Calculated properties

| Compound | Symmetry | System | Functional | Remark | Isotropic hyperfine interaction with the oxygen-17 nucleus [MHz] | Anisotropic ¹⁷O hyperfine coupling constant b (A∥ = a + 2b) [MHz] | Electric quadrupole interaction constant eQV_zz/h of O-17 [MHz] | Voronoi atomic spin population ρ [electrons] |
|---|---|---|---|---|---|---|---|---|
| α-quartz SiO2 | P3221 | N_O-Cu_i associate, charge -1, spin 1/2, about C1 symmetry, nucleus: O with 2 Si at 1.59 to 1.65 Å, 3.7 Å from the atom with the most spin | PBEsol on HSE06 geometries | this charge is never the stable one | -11.0 | -1.26 | -5.23 | 0.009 |